Simulation summary

HSE06 run on ZnMgPN₃ (Cc, no. 9) finished: theoretical minimum direct band gap = 5.55 eV
HSE06 run on yttrium oxytelluride (P-3m1, no. 164) finished: theoretical minimum direct band gap = 1.62 eV
HSE06 run on Ga₂AgNaO₄ (Pc, no. 7) finished: theoretical minimum direct band gap = 2.96 eV, theoretical energy gap including spin-orbit interaction = 2.57 eV, theoretical density = 5.13 g/cm³, decomposition energy ΔEd (compound minus competing phases) = 19 meV/atom
r2SCAN run on Zr₅Mg₂N₈ (F222, no. 22) finished: theoretical minimum direct band gap = 1.10 eV
HSE06 run on pyrochlore Ta₂Hg₂O₇ finished: theoretical minimum direct band gap = 2.68 eV, theoretical energy gap including spin-orbit interaction = 1.99 eV; vs experiment: band gap = 1.8 eV (n-type electrode)
HSE06 run on TaAcO₄ (C2/c, no. 15) finished: theoretical minimum direct band gap = 6.03 eV
optB86b-vdW run on Na2MgSbI (P4/nmm) finished: theoretical minimum direct band gap = 1.36 eV
HSE06 run on SnSrSiO₅ (C2/c, no. 15) finished: theoretical minimum direct band gap = 5.30 eV, theoretical density = 5.04 g/cm³, decomposition energy ΔEd (compound minus competing phases) = 15 meV/atom